DFT results

| Formula | Symmetry | Case | Theory | Remark | Result |
|---|---|---|---|---|---|
| HfZrO₄ | Pc | fluorine–fluorine complex (F_{O}–F_{O}), polar orthorhombic phase, Hf and Zr in alternate (001) planes, charge -2, on the O site with 2 Zr at 2.04 to 2.16 Å and 1 Hf at 2.13 Å and the O site with 2 Zr at 2.03 to 2.16 Å and 1 Hf at 2.13 Å, atom: Zr with 6 O at 2.20 to 2.88 Å and 2 F at 2.20 to 2.31 Å, 2.2 Å from the defect | HSE06 ΔSCF on r2SCAN geometries | such values missed their lab check, which had only other elements | core-level Zr 3d binding-energy shift (relative to the perfect crystal) -2.96 eV |
| monoclinic ZrO₂ | - | fluorine on the oxygen site, charge +1, on the O site with 3 Zr at 2.05 to 2.16 Å, atom: Zr with 6 O at 2.05 to 2.24 Å and 1 F at 2.20 Å, 2.2 Å from the defect | r2SCAN ΔSCF | such values missed their lab check, which had only other elements | core-level Zr 3d binding-energy shift (relative to the perfect crystal) 0.48 eV; initial-state part of the Zr 3d shift (relative to the perfect crystal) 0.45 eV; final-state (screening) part of the Zr 3d shift (relative to the perfect crystal) 0.03 eV |
| o-Hf₀.₅Zr₀.₅O₂(100)/a-SiO₂ heterostructure | - | Zr atom (bonded to 6 O at 2.04 to 2.25 Å; 2.3 Å from the defect's centre; 1.0 Å into the orthorhombic Hf0.5Zr0.5O2 from the interface) at an O vacancy (charge -1; spin moment 1 μB; 0.3 Å into the orthorhombic Hf0.5Zr0.5O2 from the interface) in a stack | r2SCAN ΔSCF on HSE06 geometries | atoms' shifts narrowly missed their lab check; one small model of the interface; the alloy is an ordered stand-in; the mean of any spin-split line; includes a move of the unpaired electrons, which photoemission may not show | core-level Zr 3d binding-energy shift (relative to the same atom without the defect) -1.76 eV |